Computed values

NbAs (I4₁md), free-standing (100) nanofilm (thickness 1.73 nm), 10-layer slab by r2SCAN (remark: magnetic here, unlike the bulk, perhaps spuriously; functionals differ widely on its moments) => largest local magnetic moment on any atom 0.56 μB, minimum local magnetic moment (negative if antiparallel to the largest) -0.20 μB, net magnetic moment per 40-atom cell (sum of atomic moments) 0.84 μB
hydroxylated monoclinic HfO₂(001) surface (7.6 bridging OH/nm²), reacted HF (split into F (on Hf) and H (on O)), θ = 0.95 nm⁻² by r2SCAN on r2SCAN+rVV10 geometries (remark: other products may be lower) => adsorbate-induced vacuum level shift relative to the adsorbate-free surface 0.01 eV
In-Zn-O in the amorphous phase (In:Zn at. ratio 5:1), In atom (with a share of the trapped electrons; neighbours O at 2.05, 2.06 and 2.43 Å; nearest metal In at 2.91 Å; 2.26 Å from the defect) at an O vacancy (charge 0; the missing O was bonded to 3 In; nearest metals In at 2.3 Å, In at 2.3 Å, In at 2.4 Å, In at 2.8 Å and In at 3.2 Å) by r2SCAN ΔSCF (remark: not checked against measurements; a learned potential made the glass) => ΔEB(In 3d) with respect to the pristine-film In average 0.02 eV
amorphous Ga-Zn oxide (Ga:Zn = 5:1), O atom (bonded to 3 Ga; 2.81 Å from the defect) at interstitial H (charge -1; as a hydroxyl; nearest metals Ga at 2.3 Å, Ga at 2.6 Å, Ga at 2.7 Å, Zn at 3.0 Å and Ga at 3.2 Å) by r2SCAN (remark: not checked against measurements; a learned potential made the glass; metals trap two of the electrons; includes a lasting rearrangement of the glass; without the cell's charged background, about 0.2 eV higher per unit of positive charge; with the core hole its sign may differ) => initial-state O 1s core-level shift (CLS) from the mean O binding energy in the defect-free film 0.71 eV, initial-state chemical shift of the O 1s XPS binding energy from the same atom's defect-free value -0.06 eV